Calculated properties

Crystal, Space group, Theory, Result
AlBiO₃, "C2/m, #12", HSE06, mean Bi–neighbor distance (3 nearest neighbors) 2.173 Å
Sr4Ag2Cu2Bi3As, Imm2, r2SCAN, mean Bi–neighbor distance (3 nearest neighbors) 2.763 Å
BiSb2As5Te6, Pm, r2SCAN, mean Bi–neighbor distance (3 nearest neighbors) 2.816 Å; mean Sb–neighbor distance (3 nearest neighbors) 2.875 Å
Al₂YBiO₆, "Cm, #8", HSE06, mean Bi–neighbor distance (3 nearest neighbors) 2.167 Å; mean Y–neighbor distance (3 nearest neighbors) 2.136 Å
Sr₄Ag₂Cu₂BiAs₃, "Imm2, #44", r2SCAN, mean Bi–neighbor distance (3 nearest neighbors) 2.718 Å
CaBiSbO₄, "Cm, #8", PBEsol, mean Bi–neighbor distance (3 nearest neighbors) 2.189 Å; mean Sb–neighbor distance (3 nearest neighbors) 2.096 Å